Simulation summary

Formula	Symmetry	Case	Method	Remark	Result
β-Ga$_2$O$_3$	#12	complex of gallium-site beryllium and gallium-site zinc ($\mathrm{Be_{Ga}}$–$\mathrm{Zn_{Ga}}$)	HSE06	the host may rearrange around Be_Ga–Zn_Ga(+2)	binding energy (positive = bound) for Fermi level at the host's own trapped hole's level 0.50 eV
monoclinic HfO$_2$	#14	complex of hafnium-site barium and hydrogen in an interstitial position ($\mathrm{Ba_{Hf}}$–$\mathrm{H_{i}}$)	HSE06	the host may rearrange around Ba_Hf–H_i(+1); the host may rearrange around Ba_Hf(0)	binding energy (positive = bound) for $\mathrm{Ba_{Hf}}^{0}$ + $\mathrm{H_{i}}^{+}$ -> ($\mathrm{Ba_{Hf}}$-$\mathrm{H_{i}}$)$^{+}$ 0.46 eV